DFT results

| Compound | Theory | Remark | Segregation energy relative to the most stable site in bulk Ti (negative = favourable) [eV] |
|---|---|---|---|
| grain-boundary diffusion of O along the (101̄1)[12̄10] symmetric tilt boundary of hcp Ti | RPBE | the same calculation in r2SCAN missed its lab check | -0.04 |